First-principles data

[HSE06] ordered Ba0.5Sr0.5Sc2S2Se2 [#21] (remark: doubtful: it includes the strain energy of another functional's geometry): BaSc2S2Se2–SrSc2S2Se2 mixing energy (Cccm endmembers as reference) = 0.975 meV/atom